A defect pair of C on the N site and a B-on-N antisite in hexagonal BN (at the measured lattice, charge 0, spin 1/2, about C1 symmetry, nucleus: B with 3 B at 1.59 to 1.76 Å and 1 C at 1.87 Å, part of the defect and with the most spin) was studied in PBEsol on HSE06 geometries, where its ¹¹B isotropic HFCC equals 12.9 MHz, its A_dip(¹¹B) (A∥ = A_iso + 2A_dip) equals 24.0 MHz, its e²qQ/h for ¹¹B equals -3.70 MHz and its spin density integrated over the atom's Voronoi cell equals 0.353 electrons.